DFT results

Within r²SCAN molecular dynamics, one impact of a neutral 25 eV Ar atom on bare Ru(0001) (incident along the normal, on a line that passes 0.77 Å from Ru at the top and 1.30 Å from Ru 2.0 Å below the top, slab at 0 K, depths below the host's highest atom, negative above it) (remark: one trajectory, not a mean) is found to have a projectile nearest-neighbour distance after 1.2 fs of 4.09 Å, a projectile nearest-neighbour distance after 7.1 fs of 3.46 Å, a projectile nearest-neighbour distance after 13 fs of 2.83 Å, a projectile nearest-neighbour distance after 19 fs of 2.21 Å, a projectile nearest-neighbour distance after 25.5 fs of 1.66 Å and a projectile nearest-neighbour distance after 28.6 fs of 1.54 Å.
a supported Cu_3 cluster on bare m-WO3(001) (unreacted with the surface) was studied in rev-vdW-DF2 (remark: the same calculation in r2SCAN+rVV10 missed its lab check), where its E(heaped or upright) − E(flat-lying) equals 0.47 eV.
An In atom (with a share of the trapped electrons; neighbours O at 2.04, 2.17, 2.27, 2.39 and 2.56 Å; nearest metal Ga at 2.90 Å; 1.94 Å from the defect) at an O vacancy (charge 0; the missing O was bonded to 3 In and 1 Ga; nearest metals Ga at 1.7 Å, In at 1.9 Å, In at 2.4 Å, In at 2.9 Å and In at 3.5 Å) in a-In–Ga–Zn–O with cation ratio In:Ga:Zn = 10:1:1 was studied in LAK ΔSCF on r²SCAN geometries (remark: not checked against measurements; a learned potential made the glass), where its XPS chemical shift ΔE_b of the In 3d level relative to its mean in the defect-free film equals -0.25 eV.
Within vdW-DF2, MoO2Cl2/F-terminated TiN(111), the F filling every site of the would-be next N layer (coverage 1.08 per nm², intact) (remark: partly dissociated, with a bond stretched by over 18%; an idealized termination; at best metastable, as a reacted form is lower in r2SCAN+rVV10; a bond of the surface opens) is found to have a shortest O(adsorbate)-Ti(surface) bond length of 2.01 Å.